α-cristobalite SiO$_2$(101) surface with 4.9 single silanol groups per nm², surface O atom (bonded to H and Si, and to Zr of the adsorbate; level with the adsorbate-free surface's top heavy atom) beside reacted Zr(NMe2)4 (turned into C8H26N4Zr (with H2 from the slab, on O)), coverage 0.61 per nm² by r2SCAN ΔSCF on r2SCAN+rVV10 geometries (remark: its lab check passed, but had no case like this; other products may be lower) → core-level O 1s binding energy (from the vacuum level of the adsorbate-free surface, calibrated to one measured line) 539.28 eV, core-level O 1s binding-energy shift (relative to the substrate's own line) 1.30 eV, initial-state part of the O 1s shift (relative to the substrate's own line) 1.17 eV, final-state (screening) part of the O 1s shift (relative to the substrate's own line) 0.13 eV
low-density non-crystalline InGaZnO$_4$ (mass density 5.53 g/cm³), O vacancy (charge +1; the missing O was bonded to 2 In and 2 Ga; nearest metals Ga at 1.9 Å, In at 2.1 Å, Ga at 2.5 Å, In at 2.6 Å and Ga at 3.4 Å) by r²SCAN (remark: not checked against measurements; a learned potential made the glass; this form is never the stable one in HSE06) → standard deviation of the whole ESR pattern from In, Ga and H hyperfine splittings 115.4 mT, standard deviation of the whole ESR pattern from In, Ga and H hyperfine splittings (without the nucleus that adds most) 61.7 mT, participation ratio of the spin (as a share of a cell of about 170 atoms) 0.051
vacuum-separated HfO$_2$ (010) slab containing 6 cation layers and constructed from the monoclinic structure (space group P21/c), with 1 × (O replaced by 2 Cl) on each face per 26 Å² cell by one-shot HSE06 on r2SCAN+rVV10 orbitals and geometries (remark: not checked against measurements; the k-mesh can miss a band edge) → electron affinity (from the bulk band edge, mean of both faces) 3.59 eV